Computed values

Calculations on YAc3Te6 (P21/m) with r²SCAN+rVV10 yield a ρ of 7.15 g/cm^3, an energy relative to competing phases of 12 meV/atom and a cohesion energy of 4.94 eV/atom. Calculations on NaBe4P3 (R-3m) with DFT (PBE) yield a theoretical bandgap of 0.68 eV. Calculations on Cu2B2SeS3 (C2) with r²SCAN+rVV10 yield a formation energy of -0.39 eV/atom. With r²SCAN+rVV10, we obtain for triclinic AuBiBr6 (P-1, triclinic) a volume per atom of 30.9 Å^3/atom. Calculations on hexagonal BiLuCl6 (P-6, hexagonal) with r²SCAN+rVV10 yield a net spin moment of 0.00 Bohr magnetons per atom. Calculations on monoclinic TiCoCl5 (C2/m, monoclinic) with r²SCAN+U yield a largest atomic magnetic moment of 2.67 μB, a saturation magnetization of 0.00 T and an E(lowest non-FM order) − E(FM) of -2 meV per magnetic atom. Calculations on tetragonal MnCsSb2 (I4/mmm, tetragonal) with r2SCAN meta-GGA yield a largest atomic magnetic moment of 4.08 μB, a saturation magnetization of 0.00 T, a modulus of the electron spin polarization P(EF) of 0.0 % and an E(lowest non-FM order) − E(FM) of -128 meV per magnetic atom. Calculations on Rb2S (Pnma) with r²SCAN+rVV10 yield an incompressibility of 19 GPa. With r2SCAN meta-GGA, we obtain for rhombohedral Ir2B3 (R-3m, rhombohedral) a formation energy of -0.14 eV/atom. With r²SCAN+D4, we obtain for orthorhombic LuH6B (Pban, orthorhombic) a net spin moment of 0.00 Bohr magnetons per atom. With r²SCAN+rVV10, we obtain for tetragonal Cd2GeSe4 (I-42m, tetragonal) a volume per atom of 27.9 Å^3/atom. Calculations on cubic TaNa3Te4 (P-43m, cubic) with G0W0 with the Bethe-Salpeter equation (from r²SCAN) (remark: estimated for the indirect exciton, with the direct one at 2.18 eV) yield a theoretical optical band gap (G0W0-BSE) of 1.99 eV. With r2SCAN meta-GGA, we obtain for NiSe (P63/mmc) a largest atomic magnetic moment of 1.16 μB, a saturation magnetization of 0.00 T and an E(lowest non-FM order) − E(FM) of -210 meV per magnetic atom. With r²SCAN+rVV10, we obtain for orthorhombic NiK2Br3Cl (Immm, orthorhombic) a net spin moment of 0.00 Bohr magnetons per atom. With r2SCAN meta-GGA, we obtain for monoclinic MnCd2K2S4 (C2/c, monoclinic) a volume per atom of 25.7 Å^3/atom. Calculations on triclinic calcium azide (Ca(N3)2) (P-1, triclinic) with r2SCAN meta-GGA yield a net spin moment of 0.00 Bohr magnetons per atom. With r2SCAN meta-GGA, we obtain for triclinic ZrLi2Ge2O7 (P-1, triclinic) a theoretical bandgap of 4.71 eV. With DFT (PBE), we obtain for monoclinic Mn6Rb2Se7 (C2/m, monoclinic) a net spin moment of 0.00 Bohr magnetons per atom. Calculations on orthorhombic Mn3As (Cmcm, orthorhombic) with r2SCAN meta-GGA yield a ρ of 6.51 g/cm^3, an energy relative to competing phases of -2 meV/atom, a cohesion energy of 3.41 eV/atom and a density of states at the Fermi level of 0.57 per eV per atom. Calculations on monoclinic TcFeO3 (Cc, monoclinic) with r²SCAN+U+rVV10 yield a theoretical bandgap of 0.93 eV. Calculations on tetragonal AgTlS (P4/nmm, tetragonal) with HSE06 hybrid DFT yield a theoretical smallest valence-to-conduction band separation at the same k-point of 1.43 eV and a theoretical energy gap including spin-orbit interaction of 1.04 eV. With r2SCAN meta-GGA, we obtain for trigonal Zn2SrNaGe2 (P-3m1, trigonal) a volume per atom of 22.9 Å^3/atom. With HSE06 hybrid DFT, we obtain for CaFeO(AsO4) (C2/c) a largest atomic magnetic moment of 3.88 μB, a saturation magnetization of 0.00 T and an E(lowest non-FM order) − E(FM) of -136 meV per magnetic atom. With r²SCAN+U, we obtain for Cr2V3F12 (P2) a net spin moment of 0.00 Bohr magnetons per atom.